rhombohedral barium cyanate [R-3c, no. 167]; DFT-r2SCAN; vibrational free energy (50 K): 118 meV/atom; vibrational free energy (100 K): 116 meV/atom; vibrational free energy (200 K): 106 meV/atom; vibrational free energy (298 K): 91 meV/atom; vibrational free energy (600 K): 17 meV/atom; vibrational free energy (1000 K): -127 meV/atom
trigonal manganese(II) antimonate [P-31m, no. 162]; r²SCAN+U; vibrational free energy (50 K): 72 meV/atom; vibrational free energy (100 K): 70 meV/atom; vibrational free energy (200 K): 62 meV/atom; vibrational free energy (298 K): 47 meV/atom; vibrational free energy (600 K): -33 meV/atom; vibrational free energy (1000 K): -195 meV/atom
cubic Sr2P7Br [P213, no. 198]; DFT-r2SCAN; vibrational free energy (50 K): 41 meV/atom; vibrational free energy (100 K): 36 meV/atom; vibrational free energy (200 K): 17 meV/atom; vibrational free energy (298 K): -11 meV/atom; vibrational free energy (600 K): -138 meV/atom; vibrational free energy (1000 K): -366 meV/atom
rhombohedral Sr2AgRuO6 [R3, no. 146]; DFT-r2SCAN; vibrational free energy (50 K): 50 meV/atom; vibrational free energy (100 K): 47 meV/atom; vibrational free energy (200 K): 33 meV/atom; vibrational free energy (298 K): 10 meV/atom; vibrational free energy (600 K): -99 meV/atom; vibrational free energy (1000 K): -302 meV/atom